[DFT (r2SCAN)] ZrIr2Cu (P4/mmm, #123): formation energy per atom = -0.61 eV per atom
[PET-OMAD-S (machine-learned potential)] Sc2Zr3Ti3P4 (Pmm2), 1 + 1 superlattice: formation energy per atom = -1.13 eV per atom
[DFT (r2SCAN)] Au2In3 (P-3m1, #164): formation energy per atom = -0.23 eV per atom
[PET-OMAD-S (machine-learned potential)] MoSi (Pnma): formation energy per atom = -0.32 eV per atom